compound & space group & case & functional & remark & result \\
\hline
In4Ga3P2As5 & R3m & neutral P interstitial, 42-atom cell & r2SCAN & - & largest shift of a host atom 1.110 Å \\
Y3InO & P63/mmc & - & r2SCAN+rVV10 & - & density of states within about 0.4 eV of the Fermi level 0.805 states/eV per atom \\
ZrTi$_2$MoZn$_2$ & Cmmm, no. 65 & - & PBEsol & - & volume 16.1 Å³ per atom \\
In$_2$Sn$_7$(10$\bar{1}$1) slab & P$\bar{3}$1m, no. 162 & thickness t = 8.5 Å & vdW-DF-cx & - & density of states within about 0.2 eV of the Fermi level 0.501 states/eV per atom \\
TiS$_3$ & P2$_1$/m, no. 11 & substitutional aluminum impurity at the titanium site, on 1 of 8 sublattice sites & HSE06+D3(BJ) & - & substitution energy 3.18 eV \\
Ba3Ti2MnO9 & P-3m1 & neutral Mn-on-Ti antisite, 45-atom cell & r2SCAN & doubtful: the cells may differ in a second way, such as a distortion that only some of them made, so their differences needn't come from the stated change & calculated widest gap near the Fermi level 1.610 eV; calculated gap between filled and empty levels 1.610 eV \\
CsGaBiH & P3m1, no. 156 & - & MACE-MPA-0 (machine-learned potential) & without LO-TO splitting & highest zone-center phonon frequency 1453 cm⁻¹ \\
Hf2TiGe2 & P4/mbm & (101) surface, 9.8 Å film & HISS & doubtful: it includes the strain energy of another functional's geometry & surface energy 2.36 J/m² \\
TaNbIr$_4$ & P1, no. 1 & - & OFR2 & - & density of states within about 0.4 eV of the Fermi level 0.652 states/eV per atom \\
CaScZnGa(110) slab & F$\bar{4}$3m, no. 216 & thickness t = 7.3 Å & r2SCAN & - & work function 3.60 eV \\
La$_5$Ir$_2$(001) slab & C2/c, no. 15 & thickness t = 3.6 Å & PBEsol & - & density of states within about 0.2 eV of the Fermi level 1.367 states/eV per atom \\
Sc$_6$SnSe$_5$ & C2/m, no. 12 & - & r2SCAN & - & lattice constant a 6.787 Å; lattice constant b 11.73 Å; lattice constant c 6.789 Å \\
CsTeSe$_3$(001) slab & P2$_1$/c, no. 14 & thickness t = 13.1 Å & PBEsol & - & electron affinity 3.15 eV \\
YZnGeN3 & Cc & neutral N vacancy (next to 1 Ge, 2 Y and 1 Zn), 36-atom cell & r2SCAN+rVV10 & - & calculated widest gap near the Fermi level 1.259 eV; calculated gap between filled and empty levels 0.506 eV \\
YNbN$_2$(010) slab & Pnma, no. 62 & thickness t = 8.1 Å & PBEsol & - & surface energy 2.27 J/m² \\
Pb$_8$Sn$_2$S$_5$Se$_5$ & P$\bar{1}$, no. 2 & substitutional antimony impurity at the tin site, on 1 of 4 sublattice sites & HSE06 & - & calculated widest gap near the Fermi level 0.273 eV; calculated gap between filled and empty levels 0.000 eV \\